DFT results

crystal, space group, theory, remark, formation energy [eV/atom]
TaCu2Al, P4mm, SevenNet-l3i5 (machine-learned potential), -, -0.11
ordered Ta0.25Nb0.75Cr2, P-4m2, PET-OMat-S (machine-learned potential), -, -0.07
Hf3Pb, P6_3/mmc, HSE, doubtful: it includes the strain energy of another functional's geometry, -0.04
CsRbTlSb, Imm2, r²SCAN, -, -0.45